DFT results

amorphous In-Ga-Zn oxide (In:Ga:Zn = 5:1:3), O atom (bonded to 3 In; 3.56 Å from the defect) at an O vacancy holding one H (charge -1; as H on metal; the missing O was bonded to 2 In and 2 Zn; nearest metals In at 1.7 Å, In at 2.0 Å, Zn at 2.3 Å, Zn at 2.9 Å and Ga at 3.6 Å) / DFT (r2SCAN) (remark: such values missed their lab check; a learned potential made the glass; it may ionize in a larger cell; metals trap two of the electrons, and in HSE06 such forms are almost never as stable as charge +1) / ¹⁷O C_Q 4.43 MHz / electric-field-gradient (EFG) asymmetry η 0.20
amorphous In-Ga-Zn oxide (In:Ga:Zn = 3:1:1), O atom (bonded to 2 In and 3 Zn; to 2 In and 2 Zn without the defect; 3.58 Å from the defect) at interstitial H (charge -1; as H on metal; nearest metals Zn at 1.7 Å, In at 1.8 Å, Zn at 2.8 Å, Ga at 3.1 Å and In at 3.2 Å) / DFT (r2SCAN) (remark: such values missed their lab check; a learned potential made the glass; usually not the lowest form at this charge) / ¹⁷O C_Q 2.73 MHz / electric-field-gradient (EFG) asymmetry η 0.78